| compound | system | theory | remark | result |
|---|---|---|---|---|
| interstitial Cl in amorphous InGaZnO4 (cooled at 270 K/ps) | Fermi level at the conduction band minimum, against ½Cl2 | HSE06 (relaxed in HSE06) | a learned potential made the glass; not checked against measurements | root-mean-square deviation of the formation energy from its site average, charge -1 0.40 eV |
| N on O's site in amorphous In-Ga-Zn oxide (In:Ga:Zn = 5:1:6) | Fermi level at the conduction band minimum, against ½N2 and ½O2 | HSE06 hybrid DFT | a learned potential made the glass; not checked against measurements, and a related check on crystals missed | root-mean-square deviation of the formation energy from its site average, charge +1 0.50 eV; root-mean-square deviation of the formation energy from its site average, charge -1 0.30 eV |